Computed values

compound; symmetry; method; net moment [μB per atom]
ZnMn2S4; Fd-3m; PBEsol; 0.6